DFT results

Compound & Symmetry & Theory & Result & measured \\
\hline
2H-SiC & - & r²SCAN & hole mass (in the ab plane) 1.1 m_e; hole mass (along c) 1.4 m_e & SiC (6H, P63mc): hole mass 0.66 m_e (in the basal plane), hole mass 1.85 m_e (along c) \\
Sr$_{3}$CaMnTi$_{3}$O$_{12}$ & Pma2 & r2SCAN+U & mean electron effective mass 0.68 m_e & - \\
U$_{2}$Co$_{2}$Sn & P4/mbm & r²SCAN & formation energy -0.14 eV/atom & - \\
Zr4InGaN2 & P-6m2 & r²SCAN & bulk modulus 150 GPa & - \\